Simulation summary

formula & space group & functional & result \\
\hline
ordered W₀.₆₂₅Mo₀.₃₇₅ & Pmm2, #25 & r2SCAN & lattice constant a 3.157 Å; lattice constant b 4.475 Å; lattice constant c 8.947 Å \\
AgAlGeO₄ & I4̄, #82 & r2SCAN & lattice constant a 5.059 Å; lattice constant c 7.826 Å \\